Calculations on CaHfO3 (R-3) with r²SCANh yield a calculated smallest valence-to-conduction band separation at the same k-point of 6.58 eV, a ρ of 6.59 g/cc and an energy above the convex hull of competing phases of 31 meV/atom.

With r²SCAN, we obtain for Zn3WN4 (Pmn21) a calculated smallest valence-to-conduction band separation at the same k-point of 3.19 eV.

With HSE, we obtain for monoclinic Bi₂Sc₂Hf₃S₁₂ (C2/m, monoclinic) a calculated smallest valence-to-conduction band separation at the same k-point of 2.22 eV.

Calculations on orthorhombic Nb₄O₉I₂ (Imm2, orthorhombic) with HSE yield a calculated smallest valence-to-conduction band separation at the same k-point of 1.91 eV.